Q: What does r²SCAN give for HfZr2Rh3 (space group Immm)?
A: The DOS within ~0.4 eV of EF is 0.473 states/eV per atom.

Q: What does HSE06+D3(BJ) give for a nanosheet of NiTe (nickel(II) telluride) (bilayer, 180° twist, Te above subsurface Te)?
A: The calculated band gap is 0.00 eV.

Task: estimate the r²SCAN result for rhombohedral Cu₂ScAlO₄ (space group R-3m) (2/2 SL).
Answer: D_calc 4.805 g/cm^3, average nearest-neighbor distance 1.889 Å, lattice parameter a 3.031 Å, c 68.54 Å, Al–neighbour distance averaged over the 6 closest atoms 1.974 Å and Sc–neighbour distance averaged over the 6 closest atoms 2.070 Å

Q: What does evGW0@PBEsol give for tetragonal CuBS₂ (space group I-42d)?
A: The threshold energy for strong absorption (10 per micrometer) is 3.724 eV, the R(589 nm) is 23.41 %, the refractive index at a wavelength of 589 nm is 2.874, the k at 589 nm is 0.000, the refractive index at a wavelength of 193 nm is 2.058 and the k at 193 nm is 1.466.

Q: What does HISS give for Cs2NiRhS4 (space group P2/m) (3 + 3 superlattice)?
A: The DOS within ~0.4 eV of EF is 0.177 states/eV per atom, the spin polarization P close to the Fermi level is 96.81 % and the largest on-site spin moment is 1.457 μ_B.

Task: estimate the r²SCAN+rVV10 result for a nanosheet of SnAt₂ (2L, parallel, top-layer At over bottom-layer Sn).
Answer: calculated direct gap Eg,dir 1.746 eV

Q: What does vdW-DF2 give for monoclinic Hg₂SnGeAs₂P₂ (space group C2) (1/1 SL) (remark: doubtful: it includes the strain energy of another functional's geometry)?
A: The ΔEf is 0.17 eV per atom.

Q: What does r²SCAN give for rhombohedral Ta₃Ti₃Ge₂ (space group R-3) (2/2 SL)?
A: The DOS within ~0.4 eV of EF is 1.124 states/eV per atom.

Q: What does HSE06 give for monoclinic SrY₂Se₂S₂ (space group P2) (2/2 SL)?
A: The D_calc is 4.035 g/cm^3, the average nearest-neighbor distance is 2.803 Å, the lattice parameter a is 6.910 Å, the b lattice parameter is 8.208 Å, the c is 7.420 Å and the conventional unit-cell parameter β is 107.6 °.

Q: What does r²SCAN give for monoclinic Cu₂C₂N₂SeS (space group Pm) (1/1 SL)?
A: The V/N is 18.2 Å^3/atom.

Task: estimate the PET-OMat-S (machine-learned potential) result for orthorhombic W₂IrRh (space group Pmma) (1/1 SL).
Answer: V/N 15.1 Å^3/atom

Q: What does SOGGA give for FePt4Pd3 (space group I4/mmm)?
A: The V/N is 14.3 Å^3/atom.

Task: estimate the HSE06 result for KRbBr2F2 (space group Cmmm) (1 + 1 superlattice).
Answer: V/N 26.2 Å^3/atom

Task: estimate the HSE06 result for tetragonal Hf₄Au₂AlIn (space group P4/mmm) (1/1 SL) (remark: doubtful: it includes the strain energy of another functional's geometry).
Answer: ΔEf -0.36 eV per atom

Q: What does BLYP give for monoclinic Re₂AlGaSi₂ (space group P2₁/m) (2/2 SL) (remark: doubtful)?
A: The electron band mass is 0.65 m_0.

Q: What does HSE06+D3(BJ) give for trigonal NbPtSe₃Te (space group P3m1)?
A: The calculated band gap is 0.00 eV.

Q: What does r²SCAN give for orthorhombic Sc₃GeS₂ (space group Immm)?
A: The calculated band gap is 0.00 eV.

Task: estimate the HSE06 result for BaHOBr (space group P63mc).
Answer: ΔEf -2.17 eV per atom

Task: estimate the vdW-DF3-opt1 result for tetragonal Cu₆InSn (space group P4/mmm) (1/1 SL).
Answer: DOS within ~0.4 eV of EF 0.279 states/eV per atom

Q: What does r²SCAN give for orthorhombic Ca₂PN₃ (space group Cmc2₁)?
A: The threshold energy for strong absorption (10 per micrometer) is 3.792 eV, the R(589 nm) is 14.03 %, the refractive index at a wavelength of 589 nm is 2.198, the k at 589 nm is 0.000, the refractive index at a wavelength of 193 nm is 2.435 and the k at 193 nm is 1.009.

Q: What does r²SCAN+rVV10 give for a nanosheet of Te₂As₂S (parallel-stacked bilayer, Te on top of Te)?
A: The VBM depth below vacuum is 4.87 eV.

Task: estimate the mBEEF result for α-silver gallium oxide (space group R-3m) (remark: doubtful: it includes the strain energy of another functional's geometry).
Answer: ΔEf -1.42 eV per atom

Task: estimate the PBEsol result for tetragonal BaAg₂SbAs (space group P4/mmm) (2/2 SL).
Answer: calculated band gap 0.00 eV

Q: What does HSE06 give for Hf2Al3 (space group Fdd2)?
A: The DOS within ~0.4 eV of EF is 0.378 states/eV per atom.